Computed values

* amorphous phase of In-Ga-Zn-O with 1:2:1 cation stoichiometry, O atom (of a hydroxyl; neighbours Ga at 2.05 Å (which has 4 O), Zn at 2.07 Å (4 O), In at 2.28 Å (5 O); H at 0.970 Å; 0.97 Å from the defect) at interstitial H (charge -1; as a hydroxyl; nearest metals Ga at 2.3 Å, Zn at 2.3 Å, In at 2.6 Å, Ga at 2.8 Å and Ga at 3.0 Å): DFT (r2SCAN) (remark: such values missed their lab check; a learned potential made the glass; it may ionize in a larger cell; metals trap two of the electrons, and in HSE06 such forms are almost never as stable as charge +1) NQCC C_Q for ¹⁷O -5.92 MHz, asymmetry parameter η of the electric field gradient tensor 0.28
* amorphous In-Ga-Zn oxide (In:Ga:Zn = 1:3:6), O atom (bonded to 1 In and 3 Zn; 3.40 Å from the defect) at an O vacancy (charge +2; the missing O was bonded to 2 In, 1 Ga and 1 Zn; nearest metals In at 2.0 Å, Zn at 2.2 Å, Ga at 2.3 Å, In at 2.7 Å and Zn at 3.3 Å): HSE06 on r2SCAN geometries (remark: such values missed their lab check; a learned potential made the glass; includes a lasting rearrangement of the glass) NQCC C_Q for ¹⁷O -2.12 MHz
* amorphous phase of In-Ga-Zn-O with 5:1:6 cation stoichiometry, O atom (bonded to 3 In and 1 Ga; 3.86 Å from the defect) at an O vacancy (charge +2; the missing O was bonded to 2 In and 2 Zn; nearest metals In at 2.5 Å, Zn at 2.6 Å, Zn at 2.6 Å, Zn at 2.6 Å and In at 2.7 Å): HSE06 on r2SCAN geometries (remark: such values missed their lab check; a learned potential made the glass; the sign means little, as η is near 1) NQCC C_Q for ¹⁷O -2.07 MHz
* a-InGaZnO4 cooled at a rate of 3 × 10¹² K/s, O atom (bonded to 1 In and 2 Ga; 3.18 Å from the defect) at an O vacancy (charge 0; the missing O was bonded to 3 In; nearest metals In at 1.7 Å, In at 2.1 Å, In at 2.4 Å, Ga at 2.9 Å and Ga at 3.5 Å): LAK on r2SCAN geometries (remark: such values missed their lab check; a learned potential made the glass) NQCC C_Q for ¹⁷O 4.52 MHz
* amorphous gallium-zinc oxide (1:1 Ga:Zn), O atom (bonded to 2 Ga and 2 Zn at 1.87 to 2.26 Å), quenched structure 2, no defects: DFT (r2SCAN) (remark: such values missed their lab check; a learned potential made the glass) NQCC C_Q for ¹⁷O -4.02 MHz, asymmetry parameter η of the electric field gradient tensor 0.70
* amorphous phase of In-Ga-Zn-O with 2:2:1 cation stoichiometry, O atom (bonded to 2 In, 1 Ga and 1 Zn at 2.05 to 2.24 Å), quenched structure 2, no defects: DFT (r2SCAN) (remark: such values missed their lab check; a learned potential made the glass) NQCC C_Q for ¹⁷O -3.22 MHz, asymmetry parameter η of the electric field gradient tensor 0.76
* amorphous In-Ga-Zn oxide (In:Ga:Zn = 1:1:4), O atom (neighbours Zn at 1.94 Å (which has 5 O), Zn at 2.02 Å (4 O), In at 2.08 Å (5 O), Zn at 2.19 Å (4 O); 2.21 Å from the defect) at an O vacancy holding one H (charge -1; as H on metal; the missing O was bonded to 1 In and 3 Zn; nearest metals Ga at 1.5 Å, In at 1.8 Å, Zn at 2.5 Å, Zn at 2.6 Å and Zn at 3.3 Å): DFT (r2SCAN) (remark: such values missed their lab check; a learned potential made the glass; metals trap two of the electrons, and in HSE06 such forms are almost never as stable as charge +1) NQCC C_Q for ¹⁷O 3.63 MHz, asymmetry parameter η of the electric field gradient tensor 0.34
* amorphous In-Ga-Zn oxide (In:Ga:Zn = 5:1:3), O atom (bonded to 2 In and 2 Zn; 2.61 Å from the defect) at interstitial H (charge -1; as H on metal; nearest metals In at 1.8 Å, Zn at 1.9 Å, In at 2.7 Å, Zn at 2.8 Å and Zn at 3.6 Å): DFT (r2SCAN) (remark: such values missed their lab check; a learned potential made the glass; usually not the lowest form at this charge) NQCC C_Q for ¹⁷O 2.58 MHz, asymmetry parameter η of the electric field gradient tensor 0.62